DFT results

Ruddlesden-Popper Sr3Fe2O6 (I4/mmm), element: F | the filling of voids (a learned potential's choice of filling) | F atoms taken up per formula unit 1
Ba4 Fe4 O11 (Cmmm), element: F | the filling of voids (a learned potential's choice of filling) | F atoms taken up per formula unit 1